Calculated properties

With HSE06-D3(BJ)//r2SCAN+rVV10, we obtain for the reaction Si2H5* + H* → SiH2* + SiH4(g) (elimination from an adsorbed fragment; the group's SiH3 leaves with the other site's H) at neighbouring atoms of two dimers in one row (Si-Si2H5 and Si-H) on otherwise H-terminated Si(001)-(2×1) (2.36 nm² cell) (remark: not checked against measurements) a reaction energy ΔE_r to the isolated products of 1.34 eV, a reaction energy with products still adsorbed of 1.01 eV and an energy cost of desorbing the gaseous product from the surface of 0.33 eV.
With ωB97M-V/SMD//B3LYP-D4, we obtain for the aqueous cleavage of the Si-H bond of Si(OSiH3)3-H (a cluster model of silicon's native oxide) by HF with HCl (3 further explicit waters, etchant at 1 mol/L, its parts already together, associative path) (remark: this method missed its lab check) an electronic complexation energy (reactant complex minus separated reactants) of -34.6 kJ/mol, an electronic energy of the first transition state (Si–F bond formation with 3 hydrogen transfers) with respect to the isolated reactants of 3.3 kJ/mol, an E_elec rel. to isolated reactants (INT, adduct) of -32.3 kJ/mol, a TS2 electronic energy referenced to the free reactants (Si-H bond-breaking and H-transfer step) of 24.6 kJ/mol and an electronic energy of the post-reaction complex with respect to the separated reactants of -126.6 kJ/mol.
With r2SCAN + Boltzmann transport with a constant relaxation time, we obtain for Nb₅Te₄ (I4/m, no. 87) (r2SCAN structure) (remark: this method missed its lab check on Hall coefficients for a constant mean free path; the mean Hall coefficient's sign depends on the scattering that is assumed) an ordinary Hall effect (OHE) coefficient in a weak a-axis magnetic field at 295 K (negative for electrons) of -2.00 ×10⁻¹⁰ m³/C, a weak-field ordinary Hall constant at 295 K for a c-axis field (positive if hole-like) of -4.83 ×10⁻¹⁰ m³/C and an orientation-averaged normal Hall coefficient at 295 K (low field, negative for n-type conduction) of -2.95 ×10⁻¹⁰ m³/C.
With ωB97M-V//ωB97X-D3(BJ), we obtain for the gas-phase ligand exchange Si(CH3)3(N(CH3)2) + Zn(C2H5)2 → Si(CH2CH3)(CH3)2(N(CH3)2) + Zn(C2H5)(CH3) (remark: not checked against measurements) an enthalpy change of the reaction at 298 K of -11.9 kJ/mol, a reaction Gibbs energy Δ_rG at 100 °C and 1 bar of -12.8 kJ/mol, a reaction Gibbs energy Δ_rG at 200 °C and 1 bar of -13.0 kJ/mol, a reaction Gibbs energy Δ_rG at 300 °C and 1 bar of -13.1 kJ/mol and a reaction Gibbs energy Δ_rG at 400 °C and 1 bar of -13.2 kJ/mol.